Computed values

Formula & Symmetry & Case & Functional & Remark & Result & lab value \\
\hline
a-In–Ga–Zn–O with cation ratio In:Ga:Zn = 1:3:2 & - & O atom (of a hydroxyl; neighbours Ga at 1.89 Å (which has 5 O), Ga at 1.94 Å (5 O); H at 0.987 Å; 0.99 Å from the defect) at an O vacancy holding two H (charge +2; as one H on metal and a hydroxyl; the missing O was bonded to 1 Ga and 3 Zn; nearest metals Ga at 1.7 Å, Zn at 2.1 Å, Zn at 2.2 Å, Zn at 2.7 Å and Ga at 3.0 Å) & r²SCAN ΔSCF & a learned potential made the glass; includes a lasting rearrangement of the glass; without the cell's charged background, about 0.2 eV higher per unit of positive charge & O 1s XPS binding energy shift vs. the mean over O atoms in the defect-free film 1.08 eV & - \\
gaseous WO(OH)2⁻ & - & doublet, anion of: dihydroxooxotungsten & ωB97X-D3(BJ) & - & Hirshfeld partial charge on tungsten 0.09 e; Hirshfeld charge q of the O atom bonded only to the central W -0.47 e; charge on each hydroxyl ligand (Hirshfeld) -0.31 e; Hirshfeld spin on W 0.93; Hirshfeld spin on the terminal O bound directly to the central W -0.02; spin population on each coordinated hydroxide from Hirshfeld analysis 0.05 & - \\
gas-phase dissociative ionization e⁻ + InCl2(OEt) → InCl2 + OEt⁺ (rearranged) + 2 e⁻ & - & - & ωB97M-V//ωB97X-D3(BJ) & not checked against measurements & thermochemical onset at 0 K 9.14 eV & - \\
reaction CH3N* → CH2N* + H* on Si-terminated ZrSi2(021) (axes c < a < b) & - & - & r²SCAN+rVV10//rev-vdW-DF2 & the same calculation in rev-vdW-DF2 missed its lab check & activation barrier relative to the adsorbed reactant 0.91 eV & - \\
surface-hydroxylated m-HfO2(-111) (2.3 OH_t and 2.3 OH_br per nm²) & - & Si atom (in Cl3Si; bonded to 3 Cl, and to 2 O of the surface) of reacted SiCl4 (split into Cl3Si (on Hf and O) and Cl (on Hf)), areal coverage of 0.76 per square nanometer & r²SCAN+rVV10 & other products may be lower & distance from Si to its nearest bonded Cl neighbour 2.12 Å; max. Si-Cl bond distance 2.15 Å; d_min(Si_ads–O_surf) 1.69 Å; length of the longest bond from silicon to surface oxygen 1.75 Å; vertical position with respect to the top non-H surface atom prior to adsorption 0.7 Å & - \\
cubic W & Im-3m & - & r2SCAN meta-GGA & - & B0 319 GPa & bulk modulus 324 GPa \\
[Ni(C3H5O3)(H2O)4]⁺ in aqueous solution & - & octahedral, triplet, ligand bound by 1 alcohol OH and 1 carboxyl O, protonated at coordinated alcohol O; ligand, in any protonation state: L-lactate & ωB97M-V/SMD//B3LYP-D4 with no outer waters & - & energy of the highest occupied molecular orbital -10.077 eV; LUMO level (possibly a diffuse orbital) 0.495 eV; gas-to-solution transfer energy (continuum solvent model) -415.0 kJ/mol; dipole moment relative to the centre of mass 17.96 D & - \\
Ta-doped SnO2 (P42/mnm, 3.12% of Sn sites substituted, 8.6×10²⁰ cm⁻³) & - & periodically doped with neutral impurities, r2SCAN cell parameters from before doping, excluding SOC & TASK on r²SCAN geometries & not checked against measurements & shift of the valence band maximum on doping, referenced to the host atomic cores -0.036 eV; valence-band-edge spectral weight after doping 98 %; fraction of the valence band edge state on tantalum 0.0 %; dopant-induced CB edge shift (host-core reference) 0.039 eV; conduction-band-edge spectral weight after doping 98 %; percentage contribution of tantalum to the conduction band minimum (CBM) 0.9 % & - \\